| compound | space group | experiment | functional | result |
|---|---|---|---|---|
| Gd2O3 | Pnma | Gd2O3 (Ia-3): density = 7.407 g/cm³ (291 K, pycnometry) | DFT-r2SCAN | crystal density 8.90 g/cm³; energy relative to the most stable decomposition products 103 meV atom⁻¹; cohesive energy of the solid 6.93 eV/atom |
| CuAu-ordered CuAlSe2 | - | CuAlSe2 (chalcopyrite, I-42d): density = 4.7 g/cm³ | r2SCAN+rVV10 | crystal density 4.84 g/cm³; energy relative to the most stable decomposition products 12 meV atom⁻¹; cohesive energy of the solid 4.04 eV/atom |
| CdBe4Te5 | I-4m2 | - | r2SCAN+rVV10 | crystal density 5.32 g/cm³; energy relative to the most stable decomposition products 34 meV atom⁻¹; cohesive energy of the solid 3.38 eV/atom |
| triclinic perovskite BiNiO3 | - | - | r2SCAN+U | crystal density 8.87 g/cm³; energy relative to the most stable decomposition products 26 meV atom⁻¹ |
| MgZr2N3 | C2/c | - | DFT-PBEsol | crystal density 6.05 g/cm³; energy relative to the most stable decomposition products 16 meV atom⁻¹; D(E_F) 0.21 per eV per atom |
| ScNiH6 | R-3m | - | DFT-r2SCAN | crystal density 3.47 g/cm³; energy relative to the most stable decomposition products 161 meV atom⁻¹; cohesive energy of the solid 3.02 eV/atom; D(E_F) 0.20 per eV per atom |
| BiOCl | P4/ncc | BiOCl (P4/nmm): density = 7.72 g/cm³ (288 K) | r2SCAN+rVV10 | crystal density 6.94 g/cm³; energy relative to the most stable decomposition products 36 meV atom⁻¹; cohesive energy of the solid 3.70 eV/atom |
| Cs2MgCl4 | Fd-3m | - | DFT-r2SCAN | crystal density 2.73 g/cm³; energy relative to the most stable decomposition products 105 meV atom⁻¹; cohesive energy of the solid 3.35 eV/atom |